Computed values

## HgZn$_{3}$Te$_{4}$ in Cm, (010) surface, slab thickness = 4.4 Å
BEEF-vdW results
electron affinity: 3.60 eV

## Ag$_{4}$ZnIn$_{2}$ in C2/m, (100) surface, slab thickness = 11.9 Å
DFT (LDA) results
theoretical band gap: 0.00 eV

## WPdAu$_{3}$ in Cm
DFT-r2SCAN results
mean atomic volume: 16.4 Å³/atom

## Ba$_{2}$MgAu in R3m, (11-20) surface, slab thickness = 19.0 Å
DFT-PBEsol results
density of electronic states g(E) within roughly 0.2 eV on either side of the Fermi level: 0.918 states/eV per atom

## silver tetrachloroaurate, neutral Cl-on-Au antisite defect in a sheet, 36-atom simulation cell
r2SCAN+D3(BJ)-ATM results
electron affinity: 5.73 eV

## Au7CdInGa2 in C2
DFT-PBEsol results
density of electronic states g(E) within roughly 0.4 eV on either side of the Fermi level: 0.306 states/eV per atom
maximum zone-centre vibrational frequency of the computational cell: 177.6 cm⁻¹

## Pd$_{2}$In$_{3}$, (100)-oriented slab, approximately 11 Å thick, with Tl on the outermost In sites
DFT-PBEsol results
average nearest-neighbor distance: 2.706 angstrom
thickness excluding van der Waals radii: 10.29 angstrom
minimum distance d$_{min}$ from a substitution site to any atom in the rest of the slab: 2.907 angstrom

## ZnIn2VO6 in P1, neutral V-on-In antisite (site 1 of 2), 30-atom cell
AK13 results
total spin magnetic moment of the cell: 4.996 Bohr magnetons
largest atomic spin magnetic moment: 1.821 Bohr magnetons

## In$_{2}$AlAs$_{2}$Sb in Cm, (010) surface, slab thickness = 6.5 Å
HSE12 results
theoretical minimum direct energy gap: 1.494 eV

## Ta$_{3}$W$_{3}$Mo in Cm, neutral Mo vacancy, 28-atom simulation cell
vdW-DF-cx results
density of electronic states g(E) within roughly 0.4 eV on either side of the Fermi level: 0.754 states/eV per atom

## AgCrTe$_{2}$ in R-3m
MS1 results
magnetic moment: 0.75 Bohr magnetons per atom

## Co7Pt6 in R-3m, (10-11) surface, 12.1 Å film
DFT-r2SCAN results
surface energy γ: 1.93 J/m²